Simulation summary

Q: What does DD-RSH-CAM+SOC give for Ga3AlBa2O8 in P1?
A: The calculated bandgap is 7.2 eV.

Task: estimate the DFT-PBEsol result for Ba4Cu in Pm-3m.
Answer: electronic DOS in a window of about ±0.2 eV centered on the Fermi energy 1.181 states/eV per atom, G_Hill 7.58 GPa, Hill Young's modulus E_H 19.09 GPa, elastic stiffness c11 23.20 GPa, elastic stiffness c12 8.20 GPa and elastic stiffness c44 7.63 GPa

Task: estimate the DFT-HSE06 result for Fr4BiAsP4 in Fmm2 (remark: doubtful: the cell and its end members may not have kept one structure).
Answer: ΔE_mix vs. Fmmm Fr2AsP2 and Fmmm Fr2BiP2 1.493 meV/atom

Task: estimate the PET-OMat-S (machine-learned potential) result for AuPt2Ti3 in P4/mmm (remark: without LO-TO splitting).
Answer: highest phonon wavenumber at q = 0 (without LO–TO splitting) 218 cm^-1

Q: What does PET-MAD-S 1.6 (machine-learned potential) give for ZnMg2Pd9 in P-3m1?
A: The G_Hill is 37.82 GPa, the Hill Young's modulus E_H is 103.6 GPa, the maximum zone-centre vibrational frequency of the computational cell is 260.7 cm^-1, the ΔE_mix vs. Pm-3m Pd3Zn and Pm-3m Pd3Mg is 3.547 meV/atom, the Poisson's ratio from the Hill-averaged bulk and shear moduli is 0.369 and the polycrystalline longitudinal elastic wave velocity v_l is 4.285 km s⁻¹.

Q: What does mBEEF give for Nb3Ge in Pm-3m?
A: The formation energy from the elements is -0.3 eV/atom.

Q: What does rVV10 give for 1T-NbSe2 in P-3m1 (at p = 8 GPa)?
A: The electronic DOS in a window of about ±0.2 eV centered on the Fermi energy is 0.543 states/eV per atom and the Fermi-surface average of v_F is 5.206 10⁵ m/s.

Q: What does MS0 give for Hf3S3Se2Te in P3m1 (remark: doubtful: it includes the strain energy of another functional's geometry)?
A: The formation energy from the elements is -1.4 eV/atom.

Task: estimate the rev-vdW-DF2 result for Al2Sc6CN in Fm-3m (-2.4% strain applied along the [111] axis).
Answer: electronic DOS in a window of about ±0.2 eV centered on the Fermi energy 0.334 states/eV per atom

Q: What does r2SCAN+D3(BJ) give for ZnO in P4_2/mnm?
A: The calculated bandgap is 1.2 eV.
Measurements on ZnO (phase not stated) find a band gap of 3.37 eV (direct, bulk, approximate).

Q: What does MACE-MPA-0 (machine-learned potential) give for TaSi2C3 in P6_3mc?
A: The formation energy from the elements is -0.1 eV/atom.

Q: What does DFT-r2SCAN give for BeMgGe2P4 in I-4 ((110) biaxial strain, ε = +1%) (remark: without LO-TO splitting)?
A: The highest phonon wavenumber at q = 0 (without LO–TO splitting) is 510 cm^-1.

Q: What does BLYP give for ZnMoNb2 in P4/mmm?
A: The electronic DOS in a window of about ±0.2 eV centered on the Fermi energy is 0.594 states/eV per atom.

Task: estimate the DFT-PBEsol result for IrLiTe2 in P6_3/mmc.
Answer: lowest zone-center optical phonon frequency (negative if imaginary) -43.54 cm^-1

Task: estimate the HSE12 result for Mn7Co in Fm-3m (remark: doubtful).
Answer: magnetization M 4.1 μ_B/atom

Q: What does DFT-r2SCAN give for AlZnTa4N2 in P-6m2 (at the lattice parameters of V4ZnAlN2)?
A: The electronic DOS in a window of about ±0.2 eV centered on the Fermi energy is 0.379 states/eV per atom.

Q: What does DFT-PBEsol give for NiCu2Co in C2/m?
A: The avg. distance from Cu to its 12 NNs is 2.482 Å.

Q: What does DFT-PBEsol give for Pb3Ge3S2Se2Te2 in Cm?
A: The mean atomic volume is 26 Å^3/atom.

Task: estimate the r2SCAN+SOC result for Hf2Ge in I4/mcm (+4.5% strain applied along the [100] axis).
Answer: mean atomic volume 20 Å^3/atom

Task: estimate the DFT-r2SCAN result for BiZnCsBr6 in P312.
Answer: lowest zone-center optical phonon frequency (negative if imaginary) 25.85 cm^-1, average ε_∞ 3.298, long-wavelength refractive index n_∞ averaged over polarisation directions 1.816 and extraordinary minus ordinary refractive index -0.235

Task: estimate the DFT-r2SCAN result for RbI in F-43m.
Answer: mass density 2.468 g/cm^3, avg. NN distance r_NN 3.594 Å, cell parameter a 8.299 Å and minimum pair distance r_min around Rb sites 3.594 Å
Experiment gives RbI (NaCl type, Fm-3m) a density of 3.55 g/cm³.

Task: estimate the PBEsol+DMFT result for kotulskite (PdTe) in P63/mmc (+1.2% uniaxial strain along [1-100]).
Answer: maximum PM-phase persistent d-shell moment 0.032 μ_B, instantaneous d-shell moment (maximum over sites) 0.746 μ_B and ratio of the quasiparticle effective mass to the band mass 1.030

Task: estimate the SevenNet-0 (machine-learned potential) result for ordered Sn0.5Ge0.5 in P-3m1.
Answer: mean atomic volume 30 Å^3/atom

Task: estimate the DFT (LDA) result for half-Heusler ZnLiN.
Answer: bulk modulus 141 GPa

Task: estimate the AM05 result for Pt2Ta in Cmcm.
Answer: formation energy from the elements -0.7 eV/atom

Q: What does N12 give for PdTiGe in P-62m (-0.5% strain applied along the [11-20] axis)?
A: The calculated bandgap is 0.0 eV.

Task: estimate the SevenNet-l3i5+D3(BJ) (machine-learned potential) result for As2SSe2 in R-3m ((0001) biaxial strain, ε = -0.75%).
Answer: mean atomic volume 20 Å^3/atom

Q: What does DFT-PBEsol give for PbKSb in P6_3mc (remark: without LO-TO splitting)?
A: The highest phonon wavenumber at q = 0 (without LO–TO splitting) is 148 cm^-1.

Task: estimate the DFT-PBEsol result for RuNb4 in Fmmm.
Answer: Debye temperature from elastic constants 317.1 K
Experimentally, Nb0.8Ru0.2 (alloy, Im-3m) has a Debye temperature of 330 K.

Task: estimate the DFT-HSE06 result for ZnGa2SnN4 in I-4.
Answer: calculated bandgap 2.0 eV

Q: What does DFT-r2SCAN give for Ga2MgSe4 in P-42m?
A: The mean atomic volume is 25 Å^3/atom.

Q: What does DFT-HSE06 give for CrMo2S2Se4 in P3m1 ((0001) biaxial strain, ε = -3%) (remark: not the ground state; doubtful)?
A: The calculated bandgap is 0.3 eV.